Simulation summary

the aqueous cleavage of the Si-N bond of SiF3-NHSi(NH2)3 (a cluster model of silicon nitride) by HF2⁻ (3 further explicit waters, etchant at 1 mol/L, an alternative to the lowest path found, associative path) was studied in LC-ωPBE-D3(BJ)/SMD//B3LYP-D4 (remark: this method missed its lab check; ωB97M-V's Si-N barriers are far below those from measured etch rates), where its Gibbs energy barrier at 25 °C (largest rise from the reactants or any minimum reached first) equals 54.7 kJ/mol.
Within DFT (r2SCAN), a defect pair of substitutional F on the S site and substitutional C on the S site (F_S–C_S) in 2H-MoS₂ [P6₃/mmc, No. 194] (2H polytype, at the measured lattice, charge -1, Cs symmetry, local vibrational mode: the 3rd highest of 4) is found to have a harmonic wavenumber of 628 cm-1 and a harmonic wavenumber (¹³C in place of ¹²C at the defect's C) of 607 cm-1.
the third intermediate in the aqueous cleavage of the Ge-O bond of Ge(OH)F2-OSiH3 (a cluster model of SiGe's oxide) by H2O2 (keeping its O-O bond) (3 further explicit waters, etchant at 1 mol/L, associative path; at this point: adduct) was studied in B3LYP-D4/C-PCM, where its Ge-O distance (bond to the leaving group) equals 1.840 Å.
Within PBE0-D3(BJ) on r2SCAN+rVV10 geometries, the reaction Si-O + CH3OH → Si-OCH3 + H-O of one molecule with one Si-O bond in phosphosilicate glass with one P to eight Si (modelled as Si32P4O74) (at one 1.61 Å bond picked as typical, with the attacked Si bonded to 4 O, and the leaving O to 2 Si at an angle of 132° to the bond) (remark: not checked against measurements; the glass is a bond-switching model) is found to have an energy of the molecule beside the bond before it reacts (relative to the free gas and the empty glass) of -0.53 eV.